First-principles data

At the DFT (r2SCAN) level, P_C in CSi₃ [R3̄m, no. 166] (substituted fraction x = 1/8) shows a lattice parameter a of 3.495 Å, a length of lattice vector c of 35.00 Å, a mean dopant–neighbour distance over the 4 closest atoms of 2.320 Å and a relative change in mean atomic volume of 5.005 %.
At the vdW-DF-C09 level, a sheet of SnPtSe4 [C2/m] (1 layer) shows a conduction band minimum below the vacuum level of 4.7 eV.
At the DFT-PBE level, ordered Sn₀.₅Si₀.₂₅Ge₀.₂₅(110) [Imm2, no. 44] (H-passivated thin film, t = 8.3 Å) shows a film thickness t between the outermost non-hydrogen atom centers of 7.696 Å and a shortest distance between non-H atoms of 2.440 Å.
At the HSE06@PBE level, LaYO₃(112̄0) [P3m1, no. 156] (slab thickness = 7.6 Å) shows a calculated bandgap energy of 4.3 eV.
According to DFT (LDA), C_N (site 2 of 3) in ordered Hf₀.₆Ti₀.₄N [R3̄m, no. 166] (dopant: C, 20%) has a mean density of states in a window of roughly ±0.4 eV centred on E_F of 0.361 states/eV per atom.
At the DFT (r2SCAN) level, Pt3ZnSO5 [Pm] (remark: doubtful: it includes the strain energy of another functional's geometry) shows a ΔH_f of -0.7 eV/atom.
At the PBE0@PBE level, cubic BAs(110) (slab thickness = 16.9 Å) shows an E_vac − E_VBM of 5.8 eV.
According to DFT-PBE, Ti₂AgCu(110) [P4mm, no. 99] (slab thickness = 8.9 Å) has an electron work function of 4.3 eV.
At the DFT (r2SCAN) level, neutral V_Ga (site 1 of 2) in YGa₂N₃ [P3m1, no. 156] (relative to the pure elements, supercell of 24 atoms) shows a formation enthalpy of 6.7 eV.
At the hybrid DFT (HSE06) level, Pb₆SeTe₅ [P3̄m1, no. 164] shows a calculated largest eigenvalue gap in the neighborhood of the Fermi level of 1.133 eV and a calculated E_LUMO − E_HOMO of 1.133 eV.
According to DFT-PBE, ordered FeGe₀.₅Si₀.₅ [P2₁, no. 4] has a volume per atom of 12 Å^3/atom.
According to HSE06@PBE, Li₂NbBiO₆(112̄0) [R3̄, no. 148] (slab thickness = 10.4 Å) has a conduction band minimum below the vacuum level of 6.0 eV.